Simulation summary

Crystal & Space group & System & Method & Remark & Result \\
\hline
intermetallic CoNi3Cu2Sn2 & Fmmm & at p = 1.5 GPa & HISS & - & average DOS within approximately ±0.2 eV of the Fermi level 0.214 states/eV per atom \\
ScBiO4 (scandium bismuth oxide) & C2/c & - & DFT (LDA) & doubtful: it includes the strain energy of another functional's geometry & E_form -2.30 eV/atom \\